Calculations on an ordered monolayer of the thiol C6H5F9S (R-SH → RS* + ½ H2, R = 1H,1H,2H,2H-perfluorohexyl) on bare Cu(111) with optB88-vdW on rev-vdW-DF2 geometries (remark: this kind of calculation missed its lab check; without the metal adatoms that real thiolates bind) yield a surface density that minimises the energy per adsorbed molecule (2.6, 3.04 and 3.64 compared) of 3.04 molecules/nm².

Calculations on an ordered monolayer of the aminosilane C12H29NSi (O-H* + R-SiMe2(NMe2) → O-SiMe2R* + HNMe2, R = octyl) on hydroxylated α-Al2O3(0001) surface with 15.3 bridging OH groups per nm² with rev-vdW-DF2 (remark: this kind of calculation missed its lab check) yield a surface density that minimises the energy per adsorbed molecule (2.04, 2.56 and 3.41 compared) of 2.56 molecules/nm².

With optB88-vdW on rev-vdW-DF2 geometries, we obtain for an ordered monolayer of the thiol C18H38S (R-SH → RS* + H*, R = octadecyl, H* on a surface anion) on clean GaN(10-10) surface (remark: this kind of calculation missed its lab check) a surface density that minimises the energy per adsorbed molecule (2.43, 3.04 and 4.06 compared) of 4.06 molecules/nm².

With r2SCAN+rVV10 on rev-vdW-DF2 geometries, we obtain for an ordered monolayer of the carboxylic acid C12H24O2 (R-COOH → RCOO* + H*, R = undecyl, H* on a surface anion) on bare (-111)-oriented monoclinic HfO2 surface (remark: this kind of calculation missed its lab check) a packing density with the lower energy per molecule (2.29 vs. 4.58) of 2.29 molecules/nm².

With rev-vdW-DF2, we obtain for an ordered monolayer of the carboxylic acid C13H26O2 (R-COOH → RCOO* + ½ H2, R = dodecyl) on clean Ta(110) (remark: this kind of calculation missed its lab check; at one density or more, a carboxylate has bent over, and binds through its carbon too) a surface density that minimises the energy per adsorbed molecule (3.72, 4.35 and 5.21 compared) of 3.72 molecules/nm².

Calculations on an ordered monolayer of the silanetriol C11H26O3Si (O-H* + R-Si(OH)3 → O-Si(OH)2R* + H2O, R = undecyl) on hydroxylated α-cristobalite SiO2(101) with 4.9 OH/nm² as single silanols with r2SCAN+rVV10 on rev-vdW-DF2 geometries (remark: this kind of calculation missed its lab check; the silanes aren't cross-linked) yield a packing density with the lower energy per molecule (2.45 vs. 4.9) of 4.90 molecules/nm².

With r2SCAN+rVV10 on rev-vdW-DF2 geometries, we obtain for an ordered monolayer of the thiol C10H5F17S (R-SH → RS* + H*, R = 1H,1H,2H,2H-perfluorodecyl, H* on a surface anion) on bare (001)-oriented monoclinic WO3 surface (remark: this kind of calculation missed its lab check; at one density or more, protons moved, so the layer isn't quite the equation's product) a packing density with the lower energy per molecule (1.84 vs. 3.69) of 1.84 molecules/nm².

With BEEF-vdW on rev-vdW-DF2 geometries, we obtain for an ordered monolayer of the phosphonic acid C2H7O3P (R-PO(OH)2 → RPO3H* + ½ H2, R = ethyl) on clean Mo(110) (remark: this kind of calculation missed its lab check) a surface density that minimises the energy per adsorbed molecule (3.58, 4.09 and 4.77 compared) of 4.77 molecules/nm².

With rev-vdW-DF2, we obtain for an ordered monolayer of the phosphonic acid C12H27O3P (R-PO(OH)2 → RPO3H* + ½ H2, R = dodecyl) on clean Ag(111) (remark: this kind of calculation missed its lab check) a surface density that minimises the energy per adsorbed molecule (3.47, 3.97 and 4.63 compared) of 3.97 molecules/nm².

Calculations on an ordered monolayer of the alcohol C18H38O (R-OH → RO* + ½ H2, R = octadecyl) on clean Ru(0001) with optB88-vdW on rev-vdW-DF2 geometries (remark: this kind of calculation missed its lab check) yield a surface density that minimises the energy per adsorbed molecule (3.97, 4.54 and 5.29 compared) of 3.97 molecules/nm².

With rev-vdW-DF2, we obtain for an ordered monolayer of the alkyne C8H6 (R-C≡CH → RCC* + ½ H2, R = phenyl) on clean W(110) (remark: this kind of calculation missed its lab check) a surface density that minimises the energy per adsorbed molecule (3.54, 4.04 and 4.72 compared) of 3.54 molecules/nm².

Calculations on an ordered monolayer of the phosphonic acid C4H11O3P (R-PO(OH)2 → RPO3H* + H*, R = butyl, H* on a surface anion) on bare wurtzite ZnO(10-10) with r2SCAN+rVV10 on rev-vdW-DF2 geometries (remark: this kind of calculation missed its lab check; at one density or more, a proton has passed between the heads, so the equation gives their average form; at one density or more, protons moved, so the layer isn't quite the equation's product) yield a surface density that minimises the energy per adsorbed molecule (2.39, 2.98 and 3.98 compared) of 2.39 molecules/nm².

Calculations on an ordered monolayer of the phosphonic acid C8H19O3P (R-PO(OH)2 → RPO3H* + ½ H2, R = octyl) on clean Au(111) with BEEF-vdW on rev-vdW-DF2 geometries (remark: this kind of calculation missed its lab check; without the herringbone reconstruction) yield a surface density that minimises the energy per adsorbed molecule (3.43, 3.92 and 4.58 compared) of 3.43 molecules/nm².

Calculations on an ordered monolayer of the silanetriol C6H8O3Si (O-H* + R-Si(OH)3 → O-Si(OH)2R* + H2O, R = phenyl) on β-Si3N4(0001) with 6.0 OH and 6.0 NH per nm² with optB88-vdW on rev-vdW-DF2 geometries (remark: this kind of calculation missed its lab check; the silanes aren't cross-linked) yield a packing density with the lower energy per molecule (2 vs. 4) of 2.00 molecules/nm².

With optB88-vdW on rev-vdW-DF2 geometries, we obtain for an ordered monolayer of the carboxylic acid C7H6O2 (R-COOH → RCOO* + H*, R = phenyl, H* on a surface anion) on bare (-111)-oriented monoclinic ZrO2 surface (remark: this kind of calculation missed its lab check) a packing density with the lower energy per molecule (2.25 vs. 4.51) of 2.25 molecules/nm².

With BEEF-vdW on rev-vdW-DF2 geometries, we obtain for an ordered monolayer of the carboxylic acid C19H38O2 (R-COOH → RCOO* + ½ H2, R = octadecyl) on bare Ir(111) (remark: this kind of calculation missed its lab check) a surface density that minimises the energy per adsorbed molecule (3.93, 4.49 and 5.24 compared) of 3.93 molecules/nm².